Calculations on Ag6In2Ni3 (space group C2/m, monoclinic) with r2SCAN yield an elastic Debye temperature of 231.7 K.

Calculations on InSc2Ti (space group P4/mmm, tetragonal) with r2SCAN yield an elastic Debye temperature of 334.1 K.

Calculations on AgAl2Cu2Pt3 (space group Pmmm, orthorhombic) with PBEsol yield an elastic Debye temperature of 338.6 K.

Calculations on As4B2GaIn (space group Cm, monoclinic) with PET-MAD-S 1.6 (machine-learned potential) yield an elastic Debye temperature of 399.4 K.